Computed values

Task: estimate the PBEsol result for AlTa8P3 in P422, no. 89.
Answer: V/N 15.6 A^3/atom

Q: What does PBEsol give for Al3Zn5La2 in P-4m2, no. 115 (at a pressure of 1.5 GPa)?
A: The V/N is 19.0 A^3/atom.

Q: What does PBEsol give for BaCsP in F-43m, no. 216 (remark: doubtful)?
A: The static k value is 13.4.

Task: estimate the LDA result for Bi4Ag2Mg2Sr3 in P-3m1, no. 164 (remark: doubtful: it includes the strain energy of another functional's geometry).
Answer: formation energy -0.63 eV atom⁻¹